First-principles data

Calculations on the etch step (*O)SiF3 + H2S(g) → *OH + SiF3(SH)(g) (H2S breaking the last Si-O back bond; once the site has reacted with 2 HF) on α-cristobalite SiO2(101) slab terminated by 4.9 single Si–OH groups per nm² of surface (lateral cell size: 1.63 nm²) with rev-vdW-DF2//r²SCAN+rVV10 (remark: r2SCAN+rVV10 missed its lab check on barriers) yield an activation energy from the adsorbed state of 1.77 eV, a ΔE_TS vs. isolated reactants of 1.29 eV and a reverse activation energy relative to the adsorbed products of 1.08 eV.